DFT results

Compound	Symmetry	System	Theory	Remark	Result
GaPSe4	P-42c	-	r2SCAN+D3(BJ)	-	volume 27.6 Å³/atom
WB	I4$_{1}$/amd	lattice fixed to that of VB	HSE06	-	density of electronic states g(E) within roughly 0.2 eV on either side of the Fermi level 0.209 states/eV per atom
LuHBr$_{2}$	P6$_{3}$/mmc	-	PET-OMAD-S+D3(BJ) (machine-learned potential)	-	Hill-averaged shear modulus G$_{H}$ 21.75 GPa; Young's modulus E in the Hill approximation 54.35 GPa; elastic constant C$_{11}$ 122.2 GPa; elastic constant C$_{12}$ 28.32 GPa; elastic constant C$_{13}$ 7.12 GPa; elastic constant C$_{33}$ 43.65 GPa
TiNbN$_{2}$	Pmm2	-	PBEsol	-	resistivity ρ at 300 K 25.2 μΩ-cm
Hf$_{3}$Nb$_{3}$Au$_{2}$	R32	-	WC	-	E$_{f}$ -0.27 eV/atom
Ta8Al	I4/mmm	+1% biaxial strain in the (001) plane	r2SCAN+SOC	-	volume 17.9 Å³/atom
Sr$_{2}$Ca$_{2}$Bi$_{2}$S	I4/mmm	uniaxial strain ∥ [001]: -1.5%	MN12-SX	-	theoretical band gap 1.48 eV
Li2H4O2BrI	Pmm2	+1% uniaxial strain along [001], other dimensions held	PBEsol	doubtful: two programs disagree under PBEsol	total (electronic + ionic) dielectric constant 12.1
CsNbOBrCl$_{3}$	P1	-	PBEsol	without LO-TO splitting	maximum zone-center phonon frequency (no LO-TO splitting) 729 cm⁻¹
Ca$_{2}$AuMg	P4/mmm	-	BLYP	-	elastic-constant Debye temperature T$_{D}$ 218.6 K
CH3Cl	Cmc21	at 6 GPa	HSE06+D3	-	lattice parameter along the a axis 5.700 Å; cell length b 4.580 Å; lattice parameter c 6.860 Å; volumetric mass density 1.873 g cm⁻³; mean nearest-neighbor separation 1.217 Å; minimum distance from Cl to its nearest neighbors 1.759 Å
ordered Hg$_{0.4}$Mg$_{0.6}$S	R3m	-	PBEsol	-	E$_{f}$ -0.93 eV/atom